Within r²SCAN+U, MnHfTiO6 [P42nm] is found to have a stiffness coefficient c$_{11}$ of 297 GPa, a stiffness coefficient c$_{12}$ of 203 GPa, a stiffness coefficient c$_{13}$ of 155 GPa, a stiffness coefficient c$_{33}$ of 477 GPa, a stiffness coefficient c$_{44}$ of 120 GPa and a stiffness coefficient c$_{66}$ of 226 GPa.